Computed values

## (10-11) hexagonal ScTaN2 surface in P63/mmc
r²SCAN+rVV10 results
work function φ: 3.5 eV

## La3IrCd3 in R-3, (41-50) surface
r²SCAN results
work function φ: 3.0 eV

## (1 3 0) orthorhombic Mg3Ni2Al9 surface in Immm, without spin polarization
r²SCAN+rVV10 results
work function φ: 4.3 eV

## (11-22) hexagonal Hf3Ti2Ge3 surface in P63/mcm
GGA-PBEsol results
work function φ: 3.9 eV

## (2 1 0) cubic MnPtBe2 surface in Fm-3m
r²SCAN results
work function φ: 4.3 eV

## Sc3GeS2 in Immm, (103) surface
r²SCAN+rVV10 results
work function φ: 3.5 eV

## (1 0 -2) monoclinic Mg4Ag2Ga5 surface in P2/m
r²SCAN results
work function φ: 4.3 eV

## (0 0 1) monoclinic PtTeSe surface in P21/m
r²SCAN+D4 results
work function φ: 4.6 eV